* BiNiF6 [R-3], Zn substituting for Ni, 1 in 4: HSE06 (remark: doubtful) spin polarisation near the Fermi level 15.50 %, net spin moment of the cell 2 μB
* ordered Hf0.875Zr0.125Si [Cm, #8]: PBEsol energy of formation -0.9 eV per atom
* CaMnCl4, 2D slab: PBEsol ionization potential 6.3 eV
* ordered LaGa0.5Al3.5 [P-4m2, #115], neutral point defect V_Al (site 2 of 5), 30-atom simulation cell, with respect to the elemental phases: PBEsol defect formation energy 0.6 eV
* Ti3NbC2N2(11-20) surface [R3m, #160], slab thickness = 4.6 Å: r2SCAN+rVV10 work function 3.7 eV
* MgPd2Zn [I4/mmm], neutral Mg-on-Zn antisite, 32-atom cell, from the pure elements: PET-OMAD-S (machine-learned potential) defect formation energy -0.1 eV
* Ti6MnP2 [P-62m]: PBEsol energy of formation -0.8 eV per atom
* Ca3MgO4 [Pmmm, #47], point defect As_O (site 2 of 3), 1 out of 16: HSEsol calculated widest gap near the Fermi level 2.140 eV, calculated gap between filled and empty levels 1.140 eV, net spin moment of the cell 1 μB, largest spin moment on one atom 0.476 μB